First-principles data

compound	space group	system	method	remark	E_surf [J/m^2]
(100) melilite-type Be2Y2SiO7 surface	-	10.9 Å film	optB86b-vdW	doubtful: it includes the strain energy of another functional's geometry	1.6
(11-20) Ti4SiC2Sb surface	P-6m2	7.8 Å film	vdW-DF	doubtful: it includes the strain energy of another functional's geometry	1.7